formula & space group & system & functional & remark & result & observed \\
\hline
Mn4SnC2As & P-6m2 & on the lattice of Mn4GeC2As & HSEsol & - & density of states within about 0.2 eV of the Fermi level 0.326 states/eV per atom; spin polarisation near the Fermi level 24.63 %; largest spin moment on one atom 3.229 μB & - \\
trigonal BaRhSO6 & P312 & shear strain of +1.5% between the [0001] and [11-20] directions & PBEsol & - & density of states within about 0.2 eV of the Fermi level 0.541 states/eV per atom; spin polarisation near the Fermi level -53.98 %; largest spin moment on one atom 0.496 μB; energy relative to the unstrained cell 0.325 meV/atom; shear stress 0.519 GPa & - \\
3C-barium ruthenate & - & - & PBEsol & - & density of states within about 0.2 eV of the Fermi level 0.610 states/eV per atom; spin polarisation near the Fermi level 4.66 %; largest spin moment on one atom 0.986 μB & - \\
LaDyNi4Ga2 & P-6m2 & - & r²SCAN & - & density of states within about 0.2 eV of the Fermi level 1.241 states/eV per atom; spin polarisation near the Fermi level -53.12 %; largest spin moment on one atom 4.827 μB & - \\
monoclinic Cu3Al5 & C2/m & - & MVS & - & density of states within about 0.2 eV of the Fermi level 0.294 states/eV per atom & - \\
hexagonal TiPdGe & P-62m & uniaxial ε_[1-100] = +2%, ε_⊥ = 0 & MS-B86bl & - & density of states within about 0.2 eV of the Fermi level 0.466 states/eV per atom & - \\
Hf2S3 & C2/m & - & PBEsol & - & density of states within about 0.2 eV of the Fermi level 0.389 states/eV per atom; shear modulus (Hill average) 55.32 GPa; Young's modulus (Hill average) 137.9 GPa; Poisson's ratio (Hill average) 0.246; longitudinal speed of sound in a polycrystal 4.562 km/s; transverse speed of sound in a polycrystal 2.646 km/s & - \\
hexagonal Hf2CAs & P6_3/mmc & - & PBEsol+SOC & - & density of states within about 0.2 eV of the Fermi level 0.568 states/eV per atom & - \\
orthorhombic Mo3MnIr4 & Cmmm & lattice fixed to that of V3MnIr4 & PBEsol & - & density of states within about 0.2 eV of the Fermi level 0.595 states/eV per atom; spin polarisation near the Fermi level 6.78 %; largest spin moment on one atom 1.739 μB & - \\
V4Cr & R-3m & -1% uniaxial strain along [0001] & PBEsol & - & density of states within about 0.2 eV of the Fermi level 1.424 states/eV per atom; energy relative to the unstrained cell 0.601 meV/atom; uniaxial stress, positive in tension -1.216 GPa & - \\
tetragonal AgPbSBr & P4/nmm & - & PBEsol & - & density of states within about 0.2 eV of the Fermi level 0.151 states/eV per atom & - \\
orthorhombic TaCoPtAl5 & Pmm2 & lattice fixed to that of TaCoNiAl5 & PBEsol & - & density of states within about 0.2 eV of the Fermi level 0.380 states/eV per atom; shear modulus (Hill average) 95.57 GPa; Young's modulus (Hill average) 244.7 GPa; Poisson's ratio (Hill average) 0.280; longitudinal speed of sound in a polycrystal 6.032 km/s; transverse speed of sound in a polycrystal 3.334 km/s & - \\
tetragonal VFe & P4/mmm & - & LDA (VWN) & - & density of states within about 0.2 eV of the Fermi level 1.385 states/eV per atom; mean Fermi velocity 2.705 10⁵ m/s; spin polarisation near the Fermi level 58.42 %; largest spin moment on one atom 1.150 μB & VFe (Pm-3m): ordered moment 0.9 μB (for Fe, ordered alloy, sublattice average, slight atomic disorder, neutron diffraction) \\
monoclinic ZrSeTe & C2/m & - & r2SCAN+D3(BJ) & - & density of states within about 0.2 eV of the Fermi level 0.080 states/eV per atom & - \\
HfFe4Zr & F-43m & - & r2SCAN+rVV10 & - & density of states within about 0.2 eV of the Fermi level 0.530 states/eV per atom; spin polarisation near the Fermi level 3.63 %; largest spin moment on one atom 2.453 μB; orbital moment of the most magnetic element 0.047 μB & - \\
fluorite-type PtSn2 & - & (111) in-plane biaxial strain of +1.5%, no out-of-plane cell relaxation & LDA+SOC & - & density of states within about 0.2 eV of the Fermi level 0.395 states/eV per atom; mean Fermi velocity 8.047 10⁵ m/s & - \\
orthorhombic HfTi3Si2 & Fmm2 & - & r²SCAN & - & density of states within about 0.2 eV of the Fermi level 0.428 states/eV per atom & - \\
monoclinic PdTa2Se6 & C2/m & lattice fixed to that of PdV2Se6 & LDA & - & density of states within about 0.2 eV of the Fermi level 0.472 states/eV per atom & - \\
orthorhombic BaEuAg2Cu2Ge4 & C222 & uniaxial [001] strain of +2% & PBEsol & doubtful & density of states within about 0.2 eV of the Fermi level 0.716 states/eV per atom & - \\
BaCu2O3 & Cmmm & +1% biaxial strain in the (001) plane & GAM & - & density of states within about 0.2 eV of the Fermi level 0.328 states/eV per atom & - \\
Ag9Pt & Pmmm & - & r2SCAN+SOC & doubtful: the k-mesh, or the interpolation on it, may be too coarse & density of states within about 0.2 eV of the Fermi level 0.307 states/eV per atom & - \\
V3Co & Pm-3n & -2% biaxial strain in the (110) plane & HSE06 & - & density of states within about 0.2 eV of the Fermi level 0.351 states/eV per atom; energy relative to the unstrained cell 13.86 meV/atom; mean in-plane stress, positive in tension -9.460 GPa & - \\
Ni3Sn & Pmmn & - & BLYP & - & density of states within about 0.2 eV of the Fermi level 0.633 states/eV per atom & - \\
trigonal PtNiCu2Al6 & P3m1 & ε_biax = -0.5% in the (0001) plane & TM & - & density of states within about 0.2 eV of the Fermi level 0.199 states/eV per atom & - \\